Computed values

| crystal | symmetry | case | functional | remark | result |
|---|---|---|---|---|---|
| non-crystalline InGaZnO$_{4}$ | - | O atom (of a hydroxyl; neighbours In at 2.21 Å (which has 6 O), In at 2.22 Å (6 O), Ga at 2.23 Å (5 O); H at 0.965 Å; 0.96 Å from the defect) at interstitial H (charge +1; as a hydroxyl; nearest metals Ga at 2.6 Å, In at 2.7 Å, In at 2.7 Å, Ga at 3.0 Å and Zn at 3.4 Å) | r²SCAN with half a core hole | such values missed their lab check; a learned potential made the glass; includes a lasting rearrangement of the glass | shift in the O K-edge absorption threshold with respect to the same atom without the defect 2.25 eV; shift in the center of gravity of the O K-edge absorption relative to the same atom without the defect 1.43 eV |
| a-In–Ga–Zn–O with cation ratio In:Ga:Zn = 2:1:3 | - | O atom (bonded to 3 In and 1 Zn; 2.85 Å from the defect) at an O vacancy holding one H (charge -1; as H on metal; the missing O was bonded to 2 In and 2 Zn; nearest metals In at 1.4 Å, In at 2.3 Å, Zn at 2.4 Å, Zn at 3.1 Å and Zn at 3.1 Å) | r2SCAN | not checked against measurements; a learned potential made the glass; it may ionize in a larger cell; metals trap two of the electrons, and in HSE06 such forms are almost never as stable as charge +1; without the cell's charged background, about 0.2 eV higher per unit of positive charge; with the core hole its sign may differ | initial-state O 1s core-level binding energy shift relative to the O average in the defect-free film -0.10 eV; O 1s BE shift (initial state only, same atom, defective minus pristine) 0.06 eV |
| zirconia | P2$_{1}$/c | baddeleyite structure, axes a < b < c, β = 99°, in tension along [010], other stresses relaxed | r2SCAN | - | shortest Zr–O bond length at peak stress among bonds present in the unstrained crystal 2.08 Å; d$_{max}$(Zr–O) at peak stress over pairs that are neighbors at zero strain 2.54 Å; minimum O–O distance at maximum stress among atoms that are neighbors in the unstrained crystal 2.52 Å; largest separation of initially neighboring oxygen atoms at the highest stress reached 2.70 Å |
| α-cristobalite SiO2(101) with 4.9 single silanols per nm², after adding 2.5 HCl per nm² | - | one impact of a neutral 50 eV Ar atom, incident along the normal, on a line that passes 1.64 Å from O 0.3 Å below the top and 1.97 Å from H at the top, slab at 0 K | RPBE on r²SCAN geometries | not checked against measurements; a longer run might end differently; one trajectory, not a mean | post-impact energy change, relaxed slab holding the Ar plus departed species at rest, referenced to the pristine slab plus free projectile 11.39 eV |
| bare Ni(111) substrate | - | ordered monolayer of the alkyne C14H26 (R-C≡CH → RCC* + ½ H2, R = dodecyl) | r²SCAN+rVV10 on rev-vdW-DF2 geometries | this kind of calculation missed its lab check | packing density with the lowest energy per molecule among 3.85, 4.81 and 5.5 5.50 molecules/nm² |
| HfO2/SiO2 on Si0.75Ge0.25(001) strained to Si | - | O atom (bonded to 2 Si at 1.65 to 1.66 Å with an angle of 144°; 5.8 Å from the defect's centre; 0.1 Å into the Si0.75Ge0.25 from the Si0.75Ge0.25/SiO2 interface at the channel's upper face) at interstitial H (charge 0; spin moment 1 μB; 1.4 Å into the amorphous SiO2 from the Si0.75Ge0.25/SiO2 interface at the channel's upper face) in a stack | HSE06 ΔSCF | atoms' shifts narrowly missed their lab check; one small model of the interface; the alloy is an ordered stand-in; the mean of any spin-split line; includes this model's interface dipole | O 1s XPS chemical shift from the mean line inside the amorphous SiO$_{2}$ on the top face of the channel in the defect-free stack -1.02 eV |
| cubic ceria | - | $\mathrm{Ir_{Ce}}$ | r2SCAN | this charge state isn't settled | iridium Bader net charge at a total defect charge of +7 2.36 e; iridium Bader net charge at a total defect charge of +6 2.30 e; iridium Bader net charge at a total defect charge of +4 2.22 e; iridium Bader net charge at a total defect charge of +3 2.42 e; iridium Bader net charge at a total defect charge of +2 2.21 e; iridium Bader net charge at a total defect charge of +1 1.98 e |
| w-aluminum nitride | - | ($\mathrm{Be_{Al}}$ + $\mathrm{Zr_{Al}}$) complex, charge +1, spin 1/2, about C1 symmetry | DD-PBE0 on HSE06 geometries | - | N↑ − N↓ summed over all Al atoms 0.01 electrons; N↑ − N↓ summed over all Be atoms 0.01 electrons; N↑ − N↓ summed over all N atoms 0.99 electrons; N↑ − N↓ summed over all Zr atoms 0.00 electrons |
| zinc-blende ZnS | F$\bar{4}$3m | $\mathrm{Ta_{Zn}}$ | r²SCAN with HSE06 band edges | spin-orbit coupling matters here, and is left out; less sure for a partly filled d or f shell; the host's gap may be too narrow | charge-state transition level (2+/+) referenced to the VBM 1.24 eV; charge-state transition level (2+/+) under the CBM 2.14 eV; charge-state transition level (+/0) referenced to the VBM 2.98 eV; donor ionization energy (+/0) 0.39 eV |
| diffusion of the pair of substitutional P and a vacancy on Si sites along the Σ11 (113)[1-10] symmetric tilt grain boundary in fluorite NiSi2 | - | - | PBEsol | not checked against measurements | migration energy along [1$\bar{1}$0] 1.42 eV; migration energy along [33$\bar{2}$] 2.30 eV; lowest activation energy for migration along the boundary minus that in the bulk 0.10 eV; migration barrier in the easiest direction minus the bulk's, plus the segregation energy -0.75 eV |
| δ-ZnCl$_{2}$(100) surface | - | reaction Zn* + 2 Cl* + 2 PEt3(g) → Zn vacancy + ZnCl2(PEt3)2(g) at a top Zn atom (originally bonded to 4 Cl), 1.82 nm² cell | rev-vdW-DF2//r²SCAN+rVV10 | not checked against measurements | ΔE$_{overall}$ per atom removed 0.10 eV |
| ferroelectric o-phase (Pca21) Hf$_{0.5}$Zr$_{0.5}$O$_{2}$ (001) layer between two grounded Mo (110) contacts | - | 8 cation planes thick, ordered alloy, bcc Mo strained to fit the film, abrupt single-domain model, polarization counted from cubic fluorite, with 1/2 O added for each outermost cation at its top interface, polarized away from the top interface | PBEsol on r²SCAN+rVV10 geometries | not checked against measurements | E$_{z}$ in the film (+z along the out-of-plane polarization) 0.7 MV/cm |
| Re_i in amorphous WSi$_{2}$ | - | relaxed from the largest voids, mean over sites | r2SCAN | a learned potential made the glass | q$_{Bader}$(Re) at the lowest-barrier saddle point -0.75 e; volume assigned to rhenium by Bader partitioning at the transition state of the lowest-activation-energy hop 18.2 Å³; magnetic moment of Re at the saddle point of the jump with the lowest migration barrier 0 Bohr magnetons; distance between Re and the closest neighboring atom at the saddle point of the lowest-barrier jump 2.35 Å |
| gaseous BMeBr | - | name: bromo(methyl)boron | G0W0@ωB97X-D3(BJ)//ωB97X-D3(BJ) | not checked against measurements | electron binding energy of occupied level 7, numbered downward from the highest with degenerate levels taken together 14.8 eV; electron binding energy of occupied level 8, numbered downward from the highest with degenerate levels taken together 15.1 eV; electron binding energy of occupied level 9, numbered downward from the highest with degenerate levels taken together 15.7 eV; electron binding energy of occupied level 10, numbered downward from the highest with degenerate levels taken together 16.2 eV; electron binding energy of occupied level 11, numbered downward from the highest with degenerate levels taken together 23.3 eV; electron binding energy of occupied level 12, numbered downward from the highest with degenerate levels taken together 24.8 eV |
| initially adsorbate-free Cu(111) slab with F added at an areal density of 6.1 nm⁻² | - | recoil ejection of CuF from the surface, kick along the outward normal to the group CuF as a whole with ligands that it shared with its neighbours, which has 9 Cu-Cu and 2 F-Cu bonds to the surface and whose Cu lies 1.44 Å below the highest atom, 0.66 nm² cell at 0 K | r2SCAN | this method missed its lab check on differences between elements' cohesive energies | energy to remove a neutral CuF fragment to infinity without any relaxation 4.98 eV |
| amorphous Ga-Zn mixed oxide with a molar Ga-to-Zn ratio of 1:5 | - | metal with a share of the trapped electrons at an O vacancy holding one H (charge -1; with two electrons trapped on metals) | r2SCAN | such values missed their lab check; a learned potential made the glass; some sites may ionize in a larger cell; most sites are probably less stable than at charge +1 | mean absolute ⁷¹Ga quadrupolar coupling constant C_Q over 14 sites where that atom is Ga 23.1 MHz; min abs(C_Q) of ⁷¹Ga for 14 sites with Ga as that atom 12.1 MHz; largest magnitude of the ⁷¹Ga quadrupole coupling constant C_Q over 14 sites where the metal is Ga 36.0 MHz; SD (1σ) of absolute ⁷¹Ga C_Q values (14 Ga sites) 6.3 MHz |
| hexagonal boron nitride | - | ($\mathrm{O_{N}}$ + $\mathrm{Si_{B}}$) complex, at the measured lattice, charge +1, spin 1/2, about Cs symmetry, nucleus: B with 2 N at 1.40 to 1.43 Å and 1 O at 1.47 Å, 2.68 Å from the atom with the most spin, mean of 2 alike | DD-PBE0 on HSE06 geometries | - | ¹¹B isotropic HFCC -1.39 MHz; ¹¹B anisotropic hyperfine constant b (A∥ = a + 2b) 0.83 MHz; nuclear quadrupole coupling constant of ¹¹B -3.40 MHz; net unpaired spin inside the atomic Voronoi polyhedron 0.005 electrons |
| surface reaction Zr(CH$_{3}$)$_{2}$* → Zr(CH$_{2}$)(CH$_{3}$)* + H* on aluminum-terminated D023-ZrAl$_{3}$(110) | - | - | harmonic transition-state theory on RPBE//rev-vdW-DF2 | the barrier may be too low, as DFT didn't follow the whole path | log₁₀ of the forward rate constant k$_{f}$ (s⁻¹) at 200 °C 3.7; log₁₀ of the forward rate constant k$_{f}$ (s⁻¹) at 300 °C 5.3; log₁₀ of the forward rate constant k$_{f}$ (s⁻¹) at 400 °C 6.4; log₁₀(k_−1/s⁻¹), reverse step, per site with θ = 1 for each reacting adsorbate, T = 300 °C 7.1 |
| bare hexagonal La2O3(0001) | - | ordered monolayer of the amine C12H27N (R-NH2 → RNH2*, R = dodecyl) | r²SCAN+rVV10 on rev-vdW-DF2 geometries | not checked against measurements; a small difference, which magnifies errors | grafting energy per additional molecule between grafting densities of 2.99 and 3.74 nm⁻² (negative = favourable) -1.9 eV; grafting energy per additional molecule between grafting densities of 3.74 and 4.99 nm⁻² (negative = favourable) -0.4 eV |
| bixbyite indium oxide | - | $\mathrm{Mn_{In}}$, C2-symmetric In site, charge +1, 3 unpaired electrons, no free-carrier scattering, 1e20 defects/cm³ | HSE06 (partly with r²SCAN force constants) + T-matrix and Boltzmann transport | the same calculation in r2SCAN missed its lab check on dopants that give free carriers; the defect's scattering is probably a little low; leaves out scattering by the defect's spin or reorientation | mean phonon-defect scattering rate τ⁻¹ at 0.5 THz from the force-constant perturbation V$_{K}$ alone 0.012 ns⁻¹; mean phonon-defect scattering rate τ⁻¹ at 1 THz from the force-constant perturbation V$_{K}$ alone 0.20 ns⁻¹; mean phonon-defect scattering rate τ⁻¹ at 1.5 THz from the force-constant perturbation V$_{K}$ alone 1.1 ns⁻¹; mean phonon-defect scattering rate τ⁻¹ at 2 THz from the force-constant perturbation V$_{K}$ alone 3.9 ns⁻¹; mean phonon-defect scattering rate τ⁻¹ at 3 THz from the force-constant perturbation V$_{K}$ alone 38 ns⁻¹; mean phonon-defect scattering rate τ⁻¹ at 4 THz from the force-constant perturbation V$_{K}$ alone 44 ns⁻¹ |
| zinc-blende GaAs | F-43m | Cu on Ga's site next to interstitial Li, charge -1, C3v symmetry, local vibrational mode: the highest of 2, mainly a stretch of Cu-Li | RPBE at r²SCAN's lattice | - | harmonic wavenumber for a supercell of 64 lattice sites with single-k-point sampling 378 1/cm |
| 4H-silicon carbide | - | $\mathrm{Re_{Si}}$, 4H polytype, charge 0, spin 1/2, on the hexagonal site of Si, about Cs symmetry, nucleus: Si with 4 C at 1.88 to 1.89 Å, 3.13 Å from the atom with the most spin | r²SCAN on HSE06 geometries | a mean over unlike nuclei or directions; the isotropic part lacks core polarization | isotropic hyperfine interaction with the ²⁹Si nucleus -53.3 MHz; ²⁹Si anisotropic hyperfine parameter b (with A∥ = a + 2b) -3.39 MHz |
| (CH₃)₂NNH₂* dissociation into N(CH₃)₂* and NH₂* on Mo(110) with 1.8 preadsorbed CH₂CHCHCH₂ per nm² | - | 1.12 nm² surface supercell | rev-vdW-DF2 | the layer has a lower arrangement that the search missed | N–N separation in the transition state of the bond undergoing scission 1.80 Å; imaginary frequency of the transition state (magnitude, rigid slab) 551 1/cm; net adsorbate charge at the transition state from Bader analysis -0.25 e; ΔZPE‡ (forward) -0.10 eV |
| amorphous In-Zn oxide (In:Zn = 1:5) | - | Zn atom (bonded to 4 O; 3.93 Å from the defect) at an O vacancy holding two H (charge +2; as one H on metal and a hydroxyl; the missing O was bonded to 2 In and 2 Zn; nearest metals Zn at 1.9 Å, Zn at 1.9 Å, In at 2.6 Å, In at 2.9 Å and Zn at 3.3 Å) | r2SCAN | not checked against measurements; a learned potential made the glass; without the cell's charged background, about 0.2 eV higher per unit of positive charge; with the core hole its sign may differ | initial-state Zn 1s core-level binding energy shift relative to the Zn average in the defect-free film 0.02 eV; Zn 1s BE shift (initial state only, same atom, defective minus pristine) -0.10 eV |